Computed values

r2SCAN run on amorphous In-Zn mixed oxide with a molar In-to-Zn ratio of 1:5, O atom (bonded to 1 In and 3 Zn; 2.55 Å from the defect) at interstitial H (charge -1; as H on metal; nearest metals Zn at 1.6 Å, Zn at 1.7 Å, Zn at 2.7 Å, Zn at 2.7 Å and Zn at 2.8 Å) (remark: such values missed their lab check; a learned potential made the glass; usually not the lowest form at this charge) finished: NQCC C_Q for ¹⁷O = -2.47 MHz, EFG asymmetry parameter η = 0.77
r2SCAN run on tantalum monocarbide (TaC) in Fm-3m, bound O–vacancy pair, with the vacancy on the Ta site, (remark: not checked against measurements) finished: log₁₀ cv for 50% O trapping at 100 °C (cv in vacancies per host atom) = -39.7, log₁₀ cv for 50% O trapping at 400 °C (cv in vacancies per host atom) = -22.7, log₁₀ cv for 50% O trapping at 800 °C (cv in vacancies per host atom) = -14.8
PBEsol run on platinum (Pt) in Fm-3m, S adatom on the (111) surface, unreconstructed vicinal (332), close-packed B-type steps (triangular microfacet), terrace width 12.8 Å, one S per 8.3 Å of step length, S at a step site bound to 1 step-edge Pt (remark: not checked against measurements; on a coarse k-mesh; may be a saddle) finished: energy above the most favorable binding site at the step = 2.13 eV
r2SCAN run on vacancy-compensated Gd-doped Pca2₁ HfO2, Gd on 6.25% of cation sites and vacancies on 1.56% of O sites, (001)-oriented film at 0% biaxial strain, single Hf30Gd2O63 special quasirandom structure (remark: not checked against measurements) finished: mean static relative permittivity at constant strain = 21.9, static relative permittivity εr along the film normal at constant strain = 23.0, ε∞ (mean) = 4.66, static relative permittivity εr along the long axis a at constant strain = 19.3, static relative permittivity εr along the b axis at constant strain = 23.4, εc at fixed strain (static, polar axis) = 23.0
r2SCAN run on reduced-density amorphous InGaZnO4 (ρ = 4.75 g cm⁻³), O atom (bonded to 2 In and 1 Zn; 3.70 Å from the defect) at interstitial H (charge -1; as a hydroxyl; nearest metals Ga at 2.4 Å, Zn at 2.6 Å, In at 2.8 Å, Zn at 3.3 Å and Zn at 3.4 Å) (remark: not checked against measurements; a learned potential made the glass; metals trap two of the electrons, and in HSE06 such forms are almost never as stable as charge +1; includes a lasting rearrangement of the glass; without the cell's charged background, about 0.2 eV higher per unit of positive charge; with the core hole its sign may differ) finished: O 1s BE shift (initial state only) vs. mean O BE of the defect-free film = -0.77 eV, initial-state O 1s core-level binding energy shift relative to the same atom in the defect-free structure = -0.43 eV
rev-vdW-DF2 run on CH2CHOH adsorbed on the Ni (111) facet (remark: this method missed its lab check on binding energies) finished: Gibbs free energy change on adsorption (harmonic) at 200 °C and 10 Pa = 0.17 eV, Gibbs free energy change on adsorption (harmonic) at 300 °C and 10 Pa = 0.43 eV, Gibbs free energy change on adsorption (harmonic) at 400 °C and 10 Pa = 0.69 eV
HSE06 on r2SCAN geometries run on amorphous Ga-Zn mixed oxide with a molar Ga-to-Zn ratio of 1:1, O atom (bonded to 1 Ga and 3 Zn at 1.94 to 2.10 Å), sample 1, generated by quenching, no defect introduced (remark: such values missed their lab check; a learned potential made the glass) finished: NQCC C_Q for ¹⁷O = -5.04 MHz
binary-encounter-Bethe (BEB) theory on Hartree-Fock orbitals with an ωB97M-V threshold run on gaseous IrO2(OH)2, name: dihydroxodioxoiridium (remark: not checked against measurements; its ionization threshold is unsure; Hartree-Fock's electronic state may differ from DFT's) finished: total ionization cross section at an incident electron energy of 10 eV = 0.00642 Å², total ionization cross section at an incident electron energy of 12 eV = 0.109 Å², total ionization cross section at an incident electron energy of 15 eV = 0.482 Å², total ionization cross section at an incident electron energy of 20 eV = 1.96 Å², total ionization cross section at an incident electron energy of 30 eV = 5.11 Å², total ionization cross section at an incident electron energy of 50 eV = 8.30 Å²
rev-vdW-DF2 with spin-orbit coupling run on 5-layer stack of MoS2 in AbA CaC AbA BaB AcA stacking, site letters run upward through the stack, cations lowercase and anions uppercase (remark: not checked against measurements) finished: site-averaged electrostatic potential difference φ_2 − φ_1 (layers indexed bottom to top) = 70.0 mV, site-averaged electrostatic potential difference φ_3 − φ_2 (layers indexed bottom to top) = -61.8 mV, site-averaged electrostatic potential difference φ_4 − φ_3 (layers indexed bottom to top) = -1.4 mV, site-averaged electrostatic potential difference φ_5 − φ_4 (layers indexed bottom to top) = -69.7 mV
PBEsol ΔSCF on r2SCAN+rVV10 geometries run on SiO2 (amorphous, 4.1 surface OH per nm²), Mo atom (in a molecule with no bond to the surface; bonded to 12 C) of intact adsorbed Mo(C6H6)2, at a coverage of 0.69/nm² (remark: not checked against measurements; one small patch, and a learned potential made the glass; the surface is metastable, as it has a lower form; less sure for a transition metal in a compound) finished: ΔBE(Mo 3d5/2) vs. gas-phase Mo(C6H6)2 (reference Mo bonded to 12 C) = 0.18 eV
r2SCAN+rVV10 run on clean ruthenium (0001) surface, RuO4 adsorbed on a full inhibitor layer of trichloro(propyl)silane (bound by Si(nPr)Cl3 → SiC3H7Cl* + 2 Cl*; 1.3 per nm²), surface cell area 1.57 nm² finished: closest O···Ru contact, O of the molecule to Ru of the surface = 1.91 Å, nearest molecule-to-surface Ru-Ru distance = 2.58 Å, precursor Ru height above the top non-hydrogen atom of the undisturbed layer = -3.3 Å, adsorbate net charge from Bader analysis = -1.67 e
HSE06 run on boron nitride (BN) in F-43m, cobalt atom occupying a boron lattice site, ground-state configuration in each charge state (remark: the spin is unsure; not checked against measurements) finished: donor level (1+/0) above Ev = 1.02 eV, shift per unit pressure of the (+1/0) defect level measured from the valence band edge, ET − EV = 5 meV/GPa, pressure derivative of the (+1/0) level depth below the conduction-band minimum = -2 meV/GPa
DD-PBE0 on r2SCAN geometries run on interstitial Mg atom in amorphous hydrogenated silicon nitride, a-SiN:H, containing 20 at.% H, Fermi level in the centre of the gap (remark: not checked against measurements; the glass is a bond-switching model; no lower charge was tried; the guest binds to a flaw of the glass in some cells) finished: q of the most stable charge state = 0.00 e
rev-vdW-DF2 on r2SCAN+rVV10 geometries run on methylated silica glass (SiCOH) with equal numbers of methyl groups and Si atoms (simulation cell Si22C22O33H66), reaction Si-CH3 + H2 → Si-H + CH4 of one molecule with one Si-CH3 bond, lowest of all such bonds tested (remark: barely checked against measurements; the glass is a bond-switching model; probably about 0.2 eV too low, to judge by coupled cluster on molecules) finished: saddle-point energy (isolated molecule + pristine glass taken as zero) = 2.75 eV
RPBE//rev-vdW-DF2 run on CH3NCH2 adsorbed on the Si-terminated TiSi(210) surface (b < c < a) (remark: the same calculation in rev-vdW-DF2 missed its lab check) finished: adsorbate binding energy (negative = attractive) = -0.65 eV, E_f [CH4(g)/NH3(g)/H2(g) reference] = 2.67 eV
r2SCAN+rVV10//rev-vdW-DF2 run on N adlayer on the mixed Al/Ni-terminated NiAl(110) surface, supercell area of 0.94 nm² (remark: not checked against measurements; the surface itself rearranges) finished: integral formation energy per adsorbate at 6.4 nm⁻², referred to gaseous N2 = -0.28 eV, integral formation energy per adsorbate at 10.7 nm⁻², referred to gaseous N2 = -0.29 eV